Calculated properties

crystal  case  theory  d_min(Si–Co) [Å]  largest bonded Si–Co distance [Å]  d_min(Si–Si) [Å]  longest Si–Si bond [Å]  r(Si_surf–N_ads) [Å]
clean Si-Co-Si trilayer-terminated CoSi2(111)  surface Si atom (bonded to 3 Co and 3 Si, and to N of the adsorbate; level with the adsorbate-free surface's top heavy atom) beside intact adsorbed tBuNH2, coverage 0.91 per nm²  r2SCAN+rVV10  2.26  2.32  2.58  2.60  1.97